Crystal; Space group; System; Method; Remark; Lowest stable charge [e]
monoclinic HfO2; P21/c; Ba on Hf's site next to Ca on Hf's site; HSE; shallow levels aren't counted; -4
theta-aluminum(III) oxide; -; complex formed by a Ga dopant on an Al site and a Ga dopant on an Al site (Ga_Al–Ga_Al); HSE; "some electrons of Ga_Al–Ga_Al(-2) may be the host's own; the host may rearrange around Ga_Al–Ga_Al(-2); shallow levels aren't counted"; -2
bixbyite diindium trioxide; #206; C dopant on an O site (C_O); HSE; shallow levels aren't counted; 2
monoclinic ZrO2; P21/c; C on O's site next to interstitial F; HSE; "C_O–F_i can rearrange into a lower defect; shallow levels aren't counted"; -3